1. Na2SiO3 (space group Cmc21): PBE bulk elastic modulus 61 GPa
2. MoWNb2S8 (space group Pmm2): GFN1-xTB (tight binding) (remark: doubtful: it relaxed to a cell whose proportions differ from the given one's by over 8%) bulk elastic modulus 55 GPa
3. Ga2InP3 (space group P3m1): LDA bulk elastic modulus 81 GPa
4. PbIn2O4 (space group Cc): MACE-MPA-0 (machine-learned potential) bulk elastic modulus 33 GPa